Pt(111) with 0.9×10¹⁴ cm⁻² F adsorbed on the terrace, etch step *PtF2 + *F → PtF3(g) (the Pt is an adatom, and takes F from the terrace), 1.07 nm² slab cell by r²SCAN+rVV10 (remark: its electronic state is in doubt) -> Pt-F separation at the saddle point (bond formed in the reaction) 2.19 Å, Pt-F separation at the saddle point (bond broken in the reaction) 2.49 Å, lower limit of the imaginary vibrational frequency at the transition state 192 1/cm